1. trigonal Mg₂Hg₃ZnS₆ (space group P3m1, no. 156), fixed Cd₂Hg₃ZnS₆ cell: PET-OMat-S (machine-learned potential) C44 17.98 GPa, Poisson's ratio (Hill) 0.305, longitudinal wave velocity of the polycrystalline aggregate 3.771 km s⁻¹, transverse acoustic velocity vT in polycrystalline form 1.999 km s⁻¹, elastic-constant Debye temperature TD 225.8 K
2. tetragonal Rb₂CaMgSb₂ (space group P-4m2, no. 115), fixed Rb₂CaMgBi₂ cell: PET-OMat-S+D3(BJ) (machine-learned potential) C44 9.11 GPa, Poisson's ratio (Hill) 0.221, longitudinal wave velocity of the polycrystalline aggregate 3.021 km s⁻¹, transverse acoustic velocity vT in polycrystalline form 1.809 km s⁻¹, elastic-constant Debye temperature TD 177.2 K
3. tetragonal CoPd₄Sn₅ (space group P4/mmm, no. 123): MACE-MPA-0 (machine-learned potential) C44 7.92 GPa, Poisson's ratio (Hill) 0.436, longitudinal wave velocity of the polycrystalline aggregate 3.306 km s⁻¹, transverse acoustic velocity vT in polycrystalline form 1.110 km s⁻¹, elastic-constant Debye temperature TD 142.1 K
4. hexagonal SrAg₂Sn₃ (space group P6/mmm, no. 191), fixed SrAg₂Al₃ cell: PET-OMat-S (machine-learned potential) C44 31.09 GPa, Poisson's ratio (Hill) 0.375, longitudinal wave velocity of the polycrystalline aggregate 4.769 km s⁻¹, transverse acoustic velocity vT in polycrystalline form 2.132 km s⁻¹, elastic-constant Debye temperature TD 261.1 K
5. tetragonal Fe₂Pt₃Ni₂ (space group I4mm, no. 107): PET-OMat-S (machine-learned potential) C44 100.4 GPa, Poisson's ratio (Hill) 0.182, longitudinal wave velocity of the polycrystalline aggregate 3.748 km s⁻¹, transverse acoustic velocity vT in polycrystalline form 2.337 km s⁻¹, elastic-constant Debye temperature TD 323.6 K
6. fcc Ti: LDA C44 57.93 GPa, Poisson's ratio (Hill) 0.376, longitudinal wave velocity of the polycrystalline aggregate 5.819 km s⁻¹, transverse acoustic velocity vT in polycrystalline form 2.593 km s⁻¹, elastic-constant Debye temperature TD 345.8 K; vs lab value: Ti (P63/mmc): Poisson's ratio 0.32 (298 K); Ti (hcp, P63/mmc): Debye temperature 426 K (0 K, calorimetric); Ti (phase not stated): longitudinal speed of sound 6070 m/s (polycrystal, 293 K, isotropic, unbounded solid), transverse speed of sound 3125 m/s, or 3.125 km/s (polycrystal, 293 K, isotropic, unbounded solid)
7. rhombohedral LaInSe₃ (space group R3m, no. 160): PET-OMAD-S+D3(BJ) (machine-learned potential) C44 7.14 GPa, Poisson's ratio (Hill) 0.393
8. rhombohedral Pb₄GeS₂Se₃ (space group R-3m, no. 166): PBEsol C44 52.64 GPa, Poisson's ratio (Hill) 0.255, longitudinal wave velocity of the polycrystalline aggregate 3.659 km s⁻¹, transverse acoustic velocity vT in polycrystalline form 2.097 km s⁻¹, elastic-constant Debye temperature TD 234.5 K
9. Ti2Au2AlTl (space group P-4m2): PET-OMat-S (machine-learned potential) C44 55.01 GPa, Poisson's ratio (Hill) 0.312, longitudinal wave velocity of the polycrystalline aggregate 4.062 km s⁻¹, transverse acoustic velocity vT in polycrystalline form 2.122 km s⁻¹, elastic-constant Debye temperature TD 258.9 K
10. hexagonal La₂PtBi₂ (space group P6₃/mmc, no. 194): SevenNet-l3i5 (machine-learned potential) C44 25.85 GPa, Poisson's ratio (Hill) 0.384, longitudinal wave velocity of the polycrystalline aggregate 3.054 km s⁻¹, transverse acoustic velocity vT in polycrystalline form 1.325 km s⁻¹, elastic-constant Debye temperature TD 141.4 K
11. rhombohedral ordered HgSe₀.₈Te₀.₂ (space group R3m, no. 160): Stillinger-Weber (force field) C44 15.93 GPa, Poisson's ratio (Hill) 0.343, longitudinal wave velocity of the polycrystalline aggregate 2.945 km s⁻¹, transverse acoustic velocity vT in polycrystalline form 1.440 km s⁻¹, elastic-constant Debye temperature TD 156.4 K
12. tetragonal IrRh₆In (space group P4/mmm, no. 123): HSE06 C44 157.9 GPa, Poisson's ratio (Hill) 0.272, longitudinal wave velocity of the polycrystalline aggregate 5.769 km s⁻¹, transverse acoustic velocity vT in polycrystalline form 3.228 km s⁻¹, elastic-constant Debye temperature TD 441.4 K
13. ZnGa2GeO6 (space group P-3m1): BEEF-vdW C44 15.63 GPa, Poisson's ratio (Hill) 0.265
14. tetragonal Nb₅Co₂ (space group I4/mmm, no. 139): MACE-MPA-0 (machine-learned potential) C44 38.00 GPa, Poisson's ratio (Hill) 0.386, longitudinal wave velocity of the polycrystalline aggregate 5.606 km s⁻¹, transverse acoustic velocity vT in polycrystalline form 2.413 km s⁻¹, elastic-constant Debye temperature TD 321.9 K
15. rhombohedral CdHg₂S₂Se (space group R3m, no. 160): PBEsol C44 12.73 GPa, Poisson's ratio (Hill) 0.377, longitudinal wave velocity of the polycrystalline aggregate 3.351 km s⁻¹, transverse acoustic velocity vT in polycrystalline form 1.491 km s⁻¹, elastic-constant Debye temperature TD 168.2 K
16. trigonal Fe₉Al₂Pt (space group P-3m1, no. 164), fixed Fe₉Al₂In cell: PET-OMat-S (machine-learned potential) C44 33.10 GPa, Poisson's ratio (Hill) 0.373, longitudinal wave velocity of the polycrystalline aggregate 4.679 km s⁻¹, transverse acoustic velocity vT in polycrystalline form 2.108 km s⁻¹, elastic-constant Debye temperature TD 302.9 K